Calculated properties

Formula & Space group & Method & Result \\
\hline
CaMgIr intermetallic & Pnma, #62 & r2SCAN & ε2 at 3 eV excluding the intraband (Drude) term 11; ε2 at 5 eV excluding the intraband (Drude) term 4.7 \\
Hf6FePt2 intermetallic & Amm2, #38 & r2SCAN & ε2 at 0.5 eV excluding the intraband (Drude) term 103; ε2 at 0.75 eV excluding the intraband (Drude) term 72; ε2 at 1 eV excluding the intraband (Drude) term 46; ε2 at 1.25 eV excluding the intraband (Drude) term 35; ε2 at 1.5 eV excluding the intraband (Drude) term 26; ε2 at 2 eV excluding the intraband (Drude) term 19 \\
Sc6CN2 & C2/m, #12 & r2SCAN & ε2 at 0.5 eV excluding the intraband (Drude) term 19; ε2 at 0.75 eV excluding the intraband (Drude) term 13; ε2 at 1 eV excluding the intraband (Drude) term 14; ε2 at 1.25 eV excluding the intraband (Drude) term 19; ε2 at 1.5 eV excluding the intraband (Drude) term 15; ε2 at 2 eV excluding the intraband (Drude) term 8.7 \\
titanium tantalum phosphide (TiTaP) & Pnma, #62 & r2SCAN & ε2 at 3 eV excluding the intraband (Drude) term 15; ε2 at 5 eV excluding the intraband (Drude) term 9.3 \\